DFT results

tetragonal TiSrO₃, substitutional manganese impurity at the titanium site (Mn_{Ti}), charge -1, spin 2, about C1 symmetry, nucleus: Mn with 6 O at 1.92 to 2.10 Å, part of the defect and with the most spin by PBEsol on HSE06 geometries (remark: some of the distortion may be the host's own) → Voronoi spin population of the atom 3.437 electrons
monoclinic HfO₂ (P2₁/c), carbon–titanium defect pair (C_{O}–Ti_{Hf}), charge -1, spin 1/2, on the O site with 4 Hf at a mean 2.20 Å, about C1 symmetry, nucleus: Ti with 6 O at 1.93 to 2.36 Å and 1 C at 1.98 Å, part of the defect, 1.98 Å from the atom with the most spin by HSE06 (remark: this charge is never the stable one) → Voronoi spin population of the atom -0.030 electrons, PAW-sphere s spin population of the atom -0.001 electrons, PAW-sphere p spin population of the atom -0.001 electrons, N_d↑ − N_d↓ in the atom's PAW sphere -0.032 electrons
4H-SiC, complex formed by a substitutional magnesium impurity at the silicon site and a substitutional vanadium impurity at the silicon site, 4H polytype, charge 0, spin 1/2, on the hexagonal site of Si and the quasi-cubic site of Si, about C1 symmetry, nucleus: V with 4 C at 1.82 to 1.94 Å, part of the defect, 4.98 Å from the atom with the most spin by DD-PBE0 on HSE06 geometries → Voronoi spin population of the atom 0.002 electrons
Ge, substitutional mercury (Hg_{Ge}), at the measured lattice, charge -1, spin 1/2, about Cs symmetry, nucleus: Ge with 4 Ge at 2.43 to 2.46 Å, 6.26 Å from the atom with the most spin by PBEsol on HSE06 geometries (remark: probably depends on the cell's size; sensitive to the k-mesh) → Voronoi spin population of the atom 0.014 electrons
HfZrO4 (Pc), S on O's site, polar orthorhombic phase, Hf and Zr in alternate (001) planes, charge -1, spin 1/2, on the O site with 1 Hf and 2 Zr at a mean 2.11 Å, about C1 symmetry, nucleus: Zr with 7 O at 2.01 to 2.34 Å, 3.83 Å from the atom with the most spin by r²SCAN on HSE06 geometries → Voronoi spin population of the atom 0.030 electrons
rutile SnO₂ (P4₂/mnm), nitrogen–nitrogen defect pair (N_{O}–N_{O}), charge +1, spin 1/2, about C1 symmetry, nucleus: Sn with 4 O at 1.96 to 2.08 Å and 2 N at 2.09 to 2.14 Å, 2.09 Å from the atom with the most spin by HSE06 (remark: this charge is never the stable one) → Voronoi spin population of the atom 0.003 electrons, PAW-sphere s spin population of the atom -0.007 electrons, PAW-sphere p spin population of the atom -0.002 electrons, N_d↑ − N_d↓ in the atom's PAW sphere 0.013 electrons, f-projected spin magnetization within the atom's PAW sphere 0.004 electrons
zinc-blende GaP (F-43m), Zn on Ga's site next to interstitial H, charge -1, spin 1/2, about Cs symmetry, nucleus: Ga with 4 P at 2.34 to 2.37 Å and 1 H at 2.54 Å, 3.85 Å from the atom with the most spin, mean of 2 alike by r²SCAN on HSE06 geometries (remark: this charge is never the stable one) → Voronoi spin population of the atom 0.020 electrons
β-Si₃N₄, substitutional niobium impurity at the silicon site (Nb_{Si}), charge 0, spin 1/2, about Cs symmetry, nucleus: Si with 4 N at 1.69 to 1.77 Å, 2.97 Å from the atom with the most spin by HSE06 → Voronoi spin population of the atom 0.010 electrons, PAW-sphere s spin population of the atom 0.004 electrons, PAW-sphere p spin population of the atom 0.003 electrons, N_d↑ − N_d↓ in the atom's PAW sphere 0.003 electrons
wurtzite GaN (P63mc), Sc on Ga's site next to Zn on Ga's site, charge 0, spin 1/2, about Cs symmetry, nucleus: Sc with 4 N at 2.06 Å, part of the defect, 5.05 Å from the atom with the most spin by PBEsol on HSE06 geometries → Voronoi spin population of the atom 0.011 electrons
HfSiO4 (I41/amd), F on O's site next to a vacancy of O, charge -2, spin 1/2, about Cs symmetry, nucleus: Hf with 7 O at 2.20 to 2.72 Å and 1 Si at 2.51 Å, with the most spin by PBEsol on HSE06 geometries → Voronoi spin population of the atom 0.382 electrons
monoclinic ZrO₂, hafnium–niobium defect pair (Hf_{Zr}–Nb_{Zr}), charge -1, spin 1, about C1 symmetry, nucleus: Hf with 7 O at 2.06 to 2.25 Å, part of the defect, 4.06 Å from the atom with the most spin by DD-PBE0 on HSE06 geometries → Voronoi spin population of the atom 0.005 electrons
orthorhombic Si₂N₂O (Cmc2₁), aluminum–phosphorus defect pair (Al_{Si}–P_{Si}), charge -1, spin 1/2, about C1 symmetry, nucleus: P with 1 O at 1.61 Å and 3 N at 1.71 to 1.89 Å, part of the defect and with the most spin by PBEsol on HSE06 geometries (remark: this charge is never the stable one) → Voronoi spin population of the atom 0.412 electrons
cubic Y2O3 (Ia-3), Ge on Y's site next to Ge on Y's site, charge -1, spin 1/2, on the Y site with 6 O at a mean 2.28 Å and the Y site with 6 O at a mean 2.28 Å, about C1 symmetry, nucleus: Y with 6 O at 2.22 to 2.32 Å, 3.83 Å from the atom with the most spin by PBEsol on HSE06 geometries (remark: this charge is never the stable one) → Voronoi spin population of the atom 0.008 electrons
tetragonal ZrSiO₄ (I4₁/amd), aluminum–nitrogen defect pair (Al_{Si}–N_{O}), charge +3, spin 1/2, about C1 symmetry, nucleus: Si with 4 O at 1.62 to 1.64 Å, 3.04 Å from the atom with the most spin by DD-PBE0 on HSE06 geometries → Voronoi spin population of the atom 0.001 electrons
AlN, substitutional gold impurity at the aluminum site (Au_{Al}), charge +2, spin 1, about C3v symmetry, nucleus: Au with 4 N at 2.07 to 2.10 Å, part of the defect, 2.09 Å from the atom with the most spin by r²SCAN on HSE06 geometries → Voronoi spin population of the atom 0.439 electrons
Si, tin–chromium defect pair (Sn_{Si}–Crᵢ), charge +1, spin 5/2, about C2v symmetry, nucleus: Cr with 9 Si at 2.48 to 2.78 Å and 1 Sn at 2.84 Å, part of the defect and with the most spin by r²SCAN on HSE06 geometries → Voronoi spin population of the atom 3.767 electrons